HSE06 predicts that Li4SrBi2 (R-3m) has a calculated E_g (direct) of 1.26 eV, a calculated electronic band gap E_g with SOC included of 0.35 eV and a calculated smallest same-k valence-to-conduction gap with SOC of 0.64 eV.
r2SCAN gives Nd2Tl (P63/mmc) a site-projected moment m(Tl), neglecting 4f moments of -0.04 Bohr magnetons.